Crystal; Symmetry; System; Functional; E_surf [J/m²]
GaInN2; P3m1, No. 156; (11-20) surface plane, slab thickness = 10.1 Å; GGA-PBEsol; 1.4